Simulation summary

- PtTi3O8 (space group Pmmm): HSE06 computed smallest direct gap 1.93 eV, computed band gap including spin-orbit coupling 1.72 eV, theoretical density 6.20 g/cm3, energy relative to competing phases 27 meV atom⁻¹